compound; symmetry; system; functional; net spin moment of the cell [μB]; largest spin moment on one atom [μB]
La2 O3; R-3c; N_O center, 1 in 18; PBEsol+D3(BJ); 1; 0.677
orthorhombic LaScO3; -; P_O center (5-fold site), 8.33% P; DFT (PBEsol); 1; 0.419